Relaxed structures from a DFT study of a Ga vacancy near the interface of SiO2 on the polar faces of GaN

They can include metastable forms and reference structures, such as a clean host or a free molecule. Learned potentials proposed many of the starting structures, and made any amorphous part.

A periodic cell (Ga78H6N75O73Si33, charge +1), relaxed in HSE06:
265
Lattice="11.4786 0 0 -0.4415 11.4701 0 0.483 -0.349 25.1699" pbc="T T T"
H 4.099 2.767 0.007
N 8.414 7.212 0.511
N 2.263 8.844 0.486
N 9.329 4.187 0.726
N 0.065 6.482 0.742
N 5.361 8.009 0.737
N 4.545 11.112 0.658
N 6.186 4.893 0.785
N 3.165 5.751 0.774
N 1.851 0.452 0.895
N 10.274 1.195 0.934
N 7.143 1.928 0.924
N 0.975 3.478 0.909
N 10.683 9.566 0.863
N 7.681 10.353 0.867
N 4.047 2.739 1.024
Ga 7.957 5.442 1.265
Ga 1.81 7.066 1.299
Ga 10.201 7.737 1.255
Ga 7.156 8.55 1.331
Ga 4.022 9.346 1.264
Ga 6.717 0.112 1.407
Ga 3.677 0.892 1.389
Ga 8.927 2.429 1.444
Ga 11.068 4.743 1.374
Ga 4.936 6.21 1.425
Ga 1.005 10.079 1.362
Ga 0.525 1.703 1.523
Ga 5.829 3.191 1.548
Ga 2.719 4.026 1.51
Ga 9.418 10.891 1.5
N 11.075 4.71 3.341
N 7.987 5.495 3.259
N 1.771 7.029 3.32
N 10.183 7.771 3.252
N 7.142 8.542 3.283
N 4.018 9.3 3.291
N 1.011 10.036 3.348
N 6.705 0.11 3.369
N 3.638 0.905 3.374
N 8.9 2.42 3.398
N 4.894 6.27 3.383
N 9.391 10.837 3.429
N 0.556 1.673 3.45
N 5.817 3.193 3.464
N 2.723 4.035 3.459
Ga 8.438 7.255 3.932
Ga 10.707 9.525 3.946
Ga 1.881 0.361 3.989
Ga 10.251 1.164 4.025
Ga 7.139 1.894 4.018
Ga 4.034 2.7 4.034
Ga 0.948 3.478 4.008
Ga 9.292 4.225 3.953
Ga 6.246 5.003 3.991
Ga 3.112 5.846 4.041
Ga -0.009 6.499 3.959
Ga 5.384 8.062 3.95
Ga 2.296 8.739 4.012
Ga 7.605 10.315 3.974
Ga 4.497 11.077 3.982
N 1.882 0.306 5.942
N 0.943 3.514 5.933
N 9.289 4.221 5.897
N 6.219 5.019 5.936
N 8.463 7.256 5.885
N 5.464 8.081 5.912
N 10.756 9.465 5.893
N 7.637 10.332 5.928
N 4.5 11.081 5.947
N 10.276 1.143 5.97
N 7.124 1.914 5.953
N 4 2.764 5.984
N 3.086 6.084 6.081
N 2.405 8.52 6.086
Ga 10.282 7.652 6.447
Ga 8.908 2.426 6.53
Ga 11.053 4.801 6.457
Ga 9.427 10.784 6.539
Ga 6.74 0.122 6.574
Ga 3.619 0.91 6.571
Ga 0.579 1.664 6.558
Ga 5.815 3.226 6.567
Ga 2.662 4.09 6.589
Ga 7.994 5.5 6.579
Ga 4.993 6.35 6.617
N 2.11 7.117 6.602
Ga 7.217 8.562 6.58
Ga 4.163 9.292 6.625
Ga 1 9.978 6.604
N 2.039 7.086 8.114
N 11.155 4.731 8.4
N 10.3 7.78 8.41
N 6.786 0.143 8.524
N 3.654 0.912 8.511
N 0.625 1.672 8.503
N 8.934 2.451 8.45
N 5.851 3.235 8.505
N 2.725 4.038 8.5
N 8.041 5.507 8.532
N 7.24 8.564 8.534
N 1.04 10.081 8.545
N 9.463 10.801 8.48
N 5.044 6.297 8.552
N 4.192 9.334 8.572
Ga 0.223 6.53 8.854
Ga 10.284 1.17 8.994
Ga 7.178 1.955 9.127
Ga 4.058 2.739 9.061
Ga 9.388 4.226 9.087
Ga 3.275 5.79 9.12
Ga 2.396 8.817 9.076
Ga 4.572 11.16 9.14
Ga 1.921 0.401 9.222
Ga 0.978 3.468 9.155
Ga 6.292 4.981 9.247
Ga 8.55 7.276 9.164
Ga 5.52 8.042 9.237
Ga 10.767 9.524 9.178
Ga 7.701 10.349 9.167
N 0.293 6.535 10.736
N 10.258 1.187 10.865
N 4.007 2.773 10.939
N 9.39 4.216 11.019
N 3.254 5.794 11.035
N 2.404 8.796 11.016
N 7.147 1.966 11.069
N 8.55 7.279 11.134
N 7.771 10.378 11.107
N 4.555 11.164 11.11
N 0.92 3.438 11.164
N 6.245 4.961 11.243
N 5.52 8.066 11.233
N 10.822 9.484 11.207
N 1.952 0.414 11.261
Ga 11.142 4.864 11.523
Ga 4.153 9.35 11.457
Ga 8.952 2.426 11.635
Ga 10.4 7.591 11.598
Ga 6.828 0.17 11.7
Ga 3.769 1.063 11.74
Ga 0.454 1.578 11.679
Ga 5.742 3.125 11.724
Ga 2.735 4.023 11.746
Ga 8.056 5.46 11.733
Ga 1.925 7.013 11.729
Ga 9.57 10.912 11.658
Ga 4.942 6.277 11.939
Ga 7.315 8.628 11.881
Ga 1.128 10.034 11.877
O 10.677 6.078 12.966
O 10.99 0.337 13.148
O 4.894 2.049 13.189
H 1.675 6.95 13.235
H 2.741 4.008 13.277
O 6.667 -0.161 13.432
O 8.974 1.995 13.39
O 8.252 5.316 13.513
O 1.562 9.775 13.607
O 7.433 8.952 13.667
O 4.804 6.357 13.754
Si 9.854 0.938 14.22
Si 9.674 5.597 14.186
Si 7.102 10.369 14.392
O 8.531 11.132 14.708
Si 4.984 2.424 14.798
O 6.095 3.626 14.841
O 10.229 4.266 14.884
O 3.191 8.067 14.869
Si 2.421 9.485 14.928
O 3.576 10.628 14.989
Si 3.953 6.662 15.095
O 9.675 6.826 15.234
O 3.54 2.929 15.307
O 2.833 5.486 15.3
O 10.615 1.693 15.422
O 5.444 1.199 15.728
O 1.022 3.488 15.663
O 6.14 10.257 15.703
Si 10.931 3.215 15.892
Si 2.521 4.026 15.919
O 7.416 5.832 15.982
Si 4.771 11.081 15.99
Si 6.814 4.311 16.128
O 1.534 9.526 16.263
Si 8.565 6.929 16.399
O 4.816 6.774 16.5
O 8.232 8.504 16.629
O 7.937 3.29 16.665
O 10.528 9.856 16.863
O 5.659 4.441 17.258
O 10.373 3.362 17.42
O 2.644 4.122 17.502
Si 0.524 9.563 17.497
Si 9.047 9.627 17.483
O 4.285 10.809 17.506
O 8.136 10.949 17.673
Si 5.304 5.928 17.819
O 9.152 6.447 17.825
Si 8.851 3.195 18.008
O 0.554 8.145 18.301
O 0.963 10.764 18.512
O 6.639 6.421 18.642
O 8.608 1.809 18.78
Si 2.785 4.862 18.911
O 4.101 5.813 18.886
Si 4.924 -0.195 19.044
Si 8.051 0.308 18.977
Si 8.168 5.957 19.019
O 9.387 9.17 19.004
O 8.386 4.35 19.055
O 6.465 0.255 19.166
O 1.5 5.792 19.226
O 4.044 1.139 19.32
Si 1.011 7.287 19.602
O 2.96 3.645 19.939
Si 1.233 -0.151 20.031
O 4.066 10.025 20.023
O 1.663 1.396 20.234
Si 3.145 2.087 20.285
O 2.275 8.049 20.256
Si 9.463 10.088 20.342
O 8.205 11.09 20.325
O 8.624 6.609 20.417
O 10.741 11.063 20.457
O 11.245 7.122 20.656
Si 2.891 9.373 20.948
O 1.725 10.485 21.048
Si 9.771 7.354 21.279
O 9.49 8.94 21.467
O 3.911 2.18 21.705
O 5.306 0.041 22.384
O 3.225 8.922 22.486
Si 4.786 1.479 22.842
O 9.609 6.752 22.808
O 1.107 7.64 23.548
O 5.683 8.957 23.477
O 5.993 2.248 23.613
O 9.747 2.233 23.647
O 4.876 4.487 23.557
O 11.01 4.602 23.574
O 2.286 5.026 23.619
O 8.316 4.417 23.679
O 6.926 6.568 23.685
O 1.092 1.176 23.791
O 8.281 8.64 23.834
Si 2.277 8.69 23.796
Ga 5.559 10.699 23.818
O 7.744 -0.246 23.852
Ga 0.726 5.895 23.942
O 4.22 6.916 23.857
Si 8.487 7.054 23.931
O 1.637 10.189 23.911
O 9.872 10.652 23.868
O 3.666 1.035 24.004
Ga 6.555 4.006 23.992
Ga 10.821 0.893 24.121
Si 9.747 3.77 24.07
Si 3.729 5.386 24.14
Si 5.688 7.551 24.133
Si 2.286 0.266 24.3
Si 8.405 10.166 24.265
H 11.131 9.343 25.017
H 7.588 1.543 25.07
H 1.496 3.08 25.057

A periodic cell (Ga157H12N150O146Si66, charge +4, net moment 1 μB), relaxed in HSE06:
531
Lattice="11.0371 11.4701 0 -11.9201 11.4701 0 0.483 -0.349 25.1699" pbc="T T T"
N -9.188 8.858 0.445
N 2.304 8.876 0.446
N -3.054 7.21 0.477
N -3.477 18.686 0.518
N -6.901 11.129 0.619
N 4.575 11.121 0.638
N -2.159 4.163 0.701
N 3.226 5.734 0.73
N -6.092 8.015 0.687
N 5.393 8.015 0.727
N -2.556 15.669 0.718
N 5.776 16.355 0.74
N 2.76 17.209 0.714
N -0.338 17.958 0.721
N -0.775 9.604 0.824
N -5.692 16.365 0.773
N -1.223 21.038 0.834
N -1.183 1.196 0.914
N 1.022 3.458 0.857
N 0.097 6.495 0.862
N -3.775 10.356 0.854
N 7.705 10.358 0.866
N -10.039 11.932 0.866
N 1.431 11.927 0.874
N -1.626 12.677 0.924
N -4.742 13.41 0.915
N 6.721 13.394 0.911
N 0.549 14.942 0.862
N -7.834 14.214 1.006
N 3.642 14.196 0.977
Ga -1.312 7.803 1.141
Ga -0.405 4.656 1.246
Ga -3.508 5.44 1.239
Ga 1.935 7.099 1.168
Ga -7.428 9.361 1.21
Ga 4.074 9.364 1.232
Ga -4.323 8.56 1.305
Ga 7.197 8.551 1.327
Ga -10.461 10.088 1.313
Ga 1.026 10.097 1.33
Ga -3.92 16.918 1.266
Ga 1.422 18.541 1.256
Ga -1.676 19.21 1.252
Ga 4.994 6.212 1.401
Ga -5.181 11.596 1.381
Ga 6.299 11.581 1.393
Ga -8.214 12.365 1.355
Ga 3.259 12.362 1.36
Ga -2.962 13.922 1.439
Ga 8.496 13.877 1.436
Ga 2.299 15.477 1.433
Ga -0.811 16.221 1.362
Ga 4.525 17.679 1.361
Ga 0.55 1.686 1.498
Ga 2.756 4.02 1.475
Ga -2.053 10.917 1.491
Ga 9.444 10.889 1.49
Ga 0.105 13.182 1.505
Ga -6.054 14.667 1.538
Ga 5.408 14.663 1.52
N -3.45 5.5 3.245
Ga 0.071 6.519 3.21
N 1.882 7.055 3.204
N -1.295 7.812 3.198
N -7.41 9.337 3.22
N 1.441 18.524 3.248
N -1.681 19.251 3.249
N -0.373 4.695 3.287
N -4.32 8.544 3.271
N 7.181 8.541 3.288
N 4.058 9.3 3.276
N 1.024 10.029 3.334
N 3.215 12.353 3.349
N -0.789 16.193 3.326
N -3.886 16.978 3.268
N 4.519 17.733 3.308
N 0.565 21.551 3.283
N 0.569 1.693 3.428
N 2.745 4.046 3.441
N 4.938 6.27 3.373
N -2.077 10.848 3.425
N 9.406 10.852 3.421
N -5.185 11.603 3.35
N 6.285 11.581 3.359
N -8.259 12.395 3.35
N 0.134 13.132 3.434
N -2.988 13.916 3.398
N 8.48 13.902 3.395
N 5.399 14.663 3.439
N 2.304 15.449 3.371
N -6.074 14.677 3.458
Ga -2.153 4.237 3.919
Ga -3.024 7.262 3.895
Ga -6.104 8.058 3.903
Ga 5.426 8.062 3.934
Ga 2.334 8.756 3.934
Ga -0.762 9.545 3.918
Ga 2.748 17.244 3.942
Ga -0.333 17.994 3.9
Ga -3.416 18.737 3.939
Ga 1.887 20.29 3.924
Ga -1.187 21.012 3.944
Ga 0.977 3.481 3.973
Ga 3.161 5.848 3.971
Ga -3.87 10.323 3.954
Ga 7.629 10.32 3.97
Ga -6.955 11.096 3.955
Ga 4.521 11.08 3.964
Ga -10.018 11.848 3.955
Ga 1.459 11.836 3.975
Ga 9.83 12.639 4.014
Ga -1.649 12.654 4.012
Ga -4.746 13.381 4.01
Ga 6.71 13.365 3.997
Ga -7.851 14.176 4.018
Ga 3.613 14.152 4
Ga 0.541 14.943 3.995
Ga -2.561 15.721 3.96
Ga -5.619 16.476 3.986
Ga 5.832 16.47 3.968
N 0.989 3.485 5.914
N -2.166 4.239 5.887
N -3.025 7.26 5.875
N -6.098 8.053 5.882
N 5.463 8.064 5.908
N -9.145 8.829 5.889
N -0.731 9.527 5.884
N -3.857 10.32 5.921
N 7.632 10.334 5.93
N -6.954 11.119 5.925
N 4.507 11.052 5.933
N 1.451 11.743 5.935
N -10.022 11.852 5.914
N -4.769 13.4 5.95
N 6.681 13.368 5.937
N 0.544 14.9 5.928
N -2.567 15.718 5.913
N -5.653 16.493 5.938
N 5.833 16.468 5.92
N 2.767 17.222 5.891
N -0.321 17.981 5.876
N -3.411 18.747 5.905
N -1.178 21.03 5.9
N -1.642 12.639 5.963
N 9.837 12.649 5.969
N 3.605 14.139 5.953
N -7.893 14.261 5.974
N 3.051 6.103 6.073
N 2.378 8.464 6.082
Ga 9.415 10.813 6.55
Ga -2.105 10.878 6.543
Ga -2.997 13.936 6.539
Ga 8.424 13.858 6.532
Ga -0.779 16.191 6.53
Ga 1.453 18.505 6.504
Ga -1.64 19.256 6.54
Ga 0.6 1.612 6.572
Ga 2.69 4.048 6.619
Ga -0.482 4.323 6.649
Ga -3.486 5.497 6.604
Ga 5.063 6.335 6.625
Ga -4.39 8.572 6.567
Ga 7.236 8.56 6.588
Ga -7.402 9.331 6.571
Ga 4.203 9.298 6.627
Ga 0.981 10.011 6.641
Ga -5.187 11.614 6.57
Ga 6.295 11.58 6.576
Ga 3.192 12.345 6.572
Ga -8.282 12.396 6.561
Ga 0.153 13.114 6.569
Ga -6.074 14.704 6.571
Ga 5.375 14.681 6.556
Ga 2.287 15.457 6.558
Ga -3.863 16.987 6.599
Ga 4.506 17.74 6.571
Ga 0.568 21.542 6.58
N 2.313 7.165 6.67
Ga -1.548 8.057 6.661
N 2.026 7.08 8.06
N 1.483 18.517 8.429
N 0.609 1.679 8.515
N 2.708 4.027 8.518
N -0.347 4.699 8.459
N -3.463 5.505 8.548
N 5.021 6.289 8.55
N -1.229 7.8 8.476
N -4.288 8.552 8.52
N 7.212 8.561 8.545
N -7.358 9.321 8.54
N -2.042 10.792 8.482
N 9.439 10.814 8.494
N -5.159 11.606 8.52
N 6.321 11.606 8.526
N -8.282 12.384 8.505
N 3.197 12.358 8.513
N 0.166 13.12 8.517
N -3.001 13.917 8.461
N 8.474 13.926 8.45
N -6.077 14.705 8.508
N 5.392 14.694 8.497
N 2.268 15.473 8.495
N -0.78 16.177 8.469
N 4.537 17.743 8.53
N -1.653 19.27 8.49
N 4.162 9.315 8.56
N 1.011 10.07 8.566
N -3.884 16.98 8.556
N 0.573 21.569 8.552
Ga 0.16 6.516 8.866
Ga -1.654 12.644 9.019
Ga 9.825 12.638 9.021
Ga -0.283 17.985 9.003
Ga 2.378 8.84 9.107
Ga -6.938 11.132 9.131
Ga -4.754 13.413 9.137
Ga 6.707 13.417 9.14
Ga -7.856 14.188 9.079
Ga 3.596 14.197 9.071
Ga -2.541 15.686 9.133
Ga 1.887 20.263 9.149
Ga 0.993 3.431 9.242
Ga -2.161 4.211 9.153
Ga 3.287 5.747 9.159
Ga -3.022 7.266 9.227
Ga -6.041 8.027 9.212
Ga -3.815 10.342 9.173
Ga 7.684 10.346 9.182
Ga 4.554 11.153 9.158
Ga -10.008 11.86 9.249
Ga 0.528 14.924 9.192
Ga 2.757 17.24 9.18
Ga -3.39 18.752 9.213
Ga -1.168 21.009 9.22
Ga 5.502 8.036 9.256
Ga -0.734 9.567 9.256
Ga 1.468 11.88 9.252
Ga -5.623 16.442 9.266
Ga 5.787 16.447 9.251
N 0.263 6.531 10.727
N -1.686 12.642 10.885
N 9.796 12.663 10.886
N 3.545 14.225 10.947
N -0.22 17.986 10.863
N 2.381 8.789 11.026
N -7.934 14.239 10.951
N -2.115 4.212 11.057
N 3.231 5.79 11.052
N -3.733 10.363 11.107
N 7.747 10.375 11.119
N -6.946 11.155 11.104
N 4.532 11.15 11.123
N -4.796 13.425 11.076
N 6.683 13.431 11.078
N -2.564 15.672 11.063
N 2.782 17.233 11.097
N 1.935 20.272 11.09
N 0.903 3.434 11.215
N -2.964 7.27 11.162
N -5.995 8.055 11.217
N 5.491 8.059 11.243
N -0.684 9.479 11.244
N 0.45 14.89 11.206
N 5.774 16.425 11.248
N -3.408 18.743 11.178
N -9.986 11.886 11.285
N 1.491 11.874 11.279
N -5.699 16.425 11.255
N -1.127 20.958 11.253
Ga -7.352 9.345 11.489
Ga 4.132 9.344 11.495
Ga -0.361 4.858 11.558
Ga -1.113 7.585 11.631
Ga -0.817 16.312 11.611
Ga 0.429 1.556 11.74
Ga 1.901 7.01 11.738
Ga -1.949 10.911 11.698
Ga 9.545 10.911 11.682
Ga -5.12 11.63 11.703
Ga 6.366 11.634 11.716
Ga -0.014 13.038 11.716
Ga -2.996 13.884 11.662
Ga 8.482 13.884 11.666
Ga -6.194 14.586 11.743
Ga 5.271 14.588 11.739
Ga -1.565 19.058 11.688
Ga 2.729 4.012 11.785
Ga -3.467 5.45 11.769
Ga -8.164 12.523 11.758
Ga 3.312 12.528 11.769
Ga 2.269 15.467 11.791
Ga -3.89 16.921 11.781
Ga 1.449 18.469 11.785
Ga -4.215 8.623 11.892
Ga 7.29 8.626 11.906
Ga 1.106 10.038 11.905
Ga 0.66 21.503 11.933
Ga 4.931 6.27 11.966
Ga 4.462 17.739 11.964
O -0.828 6.095 12.969
O -1.302 17.52 13.046
H 1.629 6.943 13.238
O -0.949 11.799 13.169
O 10.542 11.841 13.166
O -7.031 13.519 13.197
O 4.429 13.514 13.203
H 2.757 4.028 13.31
H 2.283 15.39 13.317
H 1.216 18.412 13.294
O -5.275 11.281 13.429
O 6.21 11.308 13.445
O -2.971 13.443 13.411
O 8.505 13.47 13.418
O -3.239 5.304 13.536
O 1.562 9.756 13.613
O -3.731 16.778 13.561
O -4.062 8.936 13.672
O 7.406 8.949 13.686
O -9.988 9.795 13.669
O 4.786 6.357 13.771
O 4.36 17.851 13.775
Si -1.82 5.6 14.208
Si 9.395 12.418 14.247
Si -2.087 12.397 14.251
Si -2.311 17.047 14.253
Si -4.398 10.351 14.403
Si 7.088 10.369 14.409
O -2.967 11.112 14.714
O 8.528 11.124 14.701
Si -6.942 13.89 14.814
Si 4.516 13.899 14.817
O 5.624 15.103 14.848
O -1.233 4.271 14.876
O -8.318 8.074 14.878
O 3.166 8.05 14.887
Si 2.417 9.478 14.944
O -5.838 15.094 14.871
O -1.765 15.707 14.937
Si -9.084 9.494 14.958
O -7.917 10.63 14.981
O 3.579 10.614 14.978
Si 3.939 6.651 15.122
Si 3.489 18.143 15.111
O -1.822 6.831 15.245
O 2.824 5.47 15.313
O -8.394 14.382 15.308
O 3.071 14.393 15.329
O 2.38 16.954 15.294
O -2.284 18.287 15.284
O -0.889 1.701 15.45
O -1.322 13.149 15.449
O 1.015 3.475 15.684
O -5.361 10.24 15.708
O 6.135 10.265 15.721
O -6.476 12.659 15.728
O 4.985 12.67 15.734
O 0.546 14.97 15.665
Si -0.557 3.223 15.912
Si 2.515 4.009 15.937
Si -1.016 14.674 15.927
Si 2.049 15.502 15.926
O -4.088 5.846 15.983
Si -6.726 11.074 15.992
Si 4.758 11.082 15.994
O -4.527 17.293 16.034
Si 6.347 15.795 16.133
Si -5.124 15.77 16.169
O 1.52 9.546 16.266
O 1.102 21.018 16.312
Si -2.94 6.94 16.407
O -6.692 6.786 16.517
O 4.801 6.766 16.523
Si -3.385 18.4 16.453
O -3.265 8.516 16.63
O 8.205 8.505 16.669
O -4.004 14.749 16.709
O 7.478 14.78 16.663
O -0.97 9.868 16.854
O -1.406 21.319 16.86
O -6.288 15.901 17.291
O 5.195 15.923 17.266
O -1.127 3.388 17.429
O 2.654 4.098 17.516
Si -2.448 9.638 17.484
Si 0.501 9.576 17.494
Si 9.04 9.633 17.5
O -7.217 10.815 17.504
O 4.258 10.806 17.501
O -1.56 14.815 17.459
O 2.166 15.61 17.507
Si 0.062 21.044 17.52
O -3.361 10.957 17.682
O 8.133 10.959 17.678
Si 5.287 5.921 17.848
O -2.352 6.454 17.83
Si 4.836 17.408 17.833
O -2.788 17.922 17.874
Si -2.652 3.209 18.012
Si -3.084 14.66 18.049
O 0.535 8.15 18.284
O 0.098 19.621 18.313
O -10.567 10.779 18.54
O 0.937 10.771 18.513
O -4.864 6.432 18.652
O 6.617 6.411 18.678
O -3.319 13.274 18.822
O 8.146 13.29 18.778
Si 2.768 4.857 18.917
O 4.078 5.816 18.907
Si 2.318 16.339 18.92
O 3.636 17.288 18.899
Si -3.336 5.964 19.025
O -2.095 9.176 19.002
O 9.396 9.194 19.022
Si -7.016 11.287 19.04
Si 4.467 11.281 19.034
Si -3.89 11.777 18.993
Si 7.596 11.787 18.977
O -3.12 4.358 19.063
O -3.548 15.816 19.094
Si -3.773 17.422 19.063
O 1.475 5.787 19.197
O -5.476 11.738 19.165
O 6.009 11.727 19.153
O 1.035 17.266 19.245
O -7.902 12.618 19.317
O 3.585 12.613 19.308
Si 1 7.284 19.573
Si 0.556 18.765 19.612
O 2.499 15.116 19.939
O 2.926 3.654 19.963
O -7.424 10.034 20.015
O 4.052 10.03 20.012
Si 0.77 11.321 20.034
Si -10.709 11.329 20.062
O 2.27 8.038 20.229
O 1.213 12.862 20.249
O 1.65 1.404 20.271
Si -2.029 10.091 20.342
O -3.304 11.071 20.336
O 8.187 11.107 20.33
Si -8.789 13.565 20.293
Si 2.691 13.56 20.277
O 1.825 19.522 20.263
O -2.865 6.614 20.42
Si 9.448 10.106 20.365
O -0.76 11.078 20.464
O 10.725 11.079 20.517
O -3.317 18.079 20.458
O -0.229 7.119 20.646
O -0.688 18.615 20.665
Si -8.593 9.38 20.94
Si 2.874 9.367 20.916
O 1.701 10.466 21.04
O -9.76 10.489 21.058
Si -1.703 7.357 21.259
Si -2.158 18.839 21.291
O -1.982 8.939 21.465
O -2.464 20.421 21.484
O -7.994 13.67 21.7
O 3.473 13.652 21.691
O 4.891 11.513 22.35
O -6.577 11.534 22.35
O -8.233 8.943 22.478
O 3.213 8.903 22.457
O -1.836 6.745 22.795
Si 4.36 12.946 22.81
Si -7.107 12.962 22.822
O -2.279 18.237 22.825
O -5.754 8.97 23.433
O 4.924 4.493 23.491
O 5.68 8.967 23.466
O 4.466 15.965 23.49
O 0.679 19.121 23.528
O -1.693 2.228 23.604
O -3.141 4.409 23.631
O 2.317 5.039 23.618
O -4.528 6.572 23.64
O 1.103 7.65 23.609
O -5.905 13.723 23.615
O -2.168 13.711 23.646
O 5.565 13.709 23.594
O -0.875 16.068 23.56
O 1.869 16.507 23.568
O -0.432 4.604 23.653
O 6.949 6.565 23.681
O -3.569 15.911 23.673
O 1.116 1.196 23.779
O 4.251 6.918 23.845
O -3.164 8.645 23.823
Si 2.287 8.714 23.774
Ga -5.887 10.711 23.776
Ga 5.592 10.713 23.783
O -4.144 11.236 23.84
O 7.333 11.229 23.847
O 0.666 12.661 23.775
O 3.808 18.391 23.811
Si 1.846 20.174 23.774
Ga 0.76 5.901 23.906
Si -2.978 7.059 23.892
O 8.273 8.634 23.853
O -9.844 10.2 23.893
O 1.632 10.199 23.891
O 9.895 10.641 23.86
O -1.576 10.658 23.865
Ga 6.131 15.469 23.944
Ga 0.312 17.373 23.916
Si -3.409 18.518 23.938
Si -1.729 3.753 24.044
O -8.225 12.507 23.984
O 3.248 12.487 23.977
Ga -5.323 15.479 23.965
Ga -0.632 0.881 24.09
Si 3.785 5.38 24.093
Si -5.767 7.561 24.081
Si 5.721 7.56 24.116
Ga -1.085 12.377 24.103
Si -2.142 15.251 24.06
Si 3.317 16.858 24.08
Si -3.047 10.174 24.248
Si 8.427 10.162 24.261
Si -9.609 11.744 24.271
Si 1.858 11.747 24.275
H 1.562 3.018 25.008
H -0.336 9.43 24.984
H 1.04 14.536 25.009
H -0.792 20.808 24.988
H -4.292 13.031 25.06
H 7.17 13.003 25.056
H 4.207 13.858 25.132
H -7.28 13.892 25.158
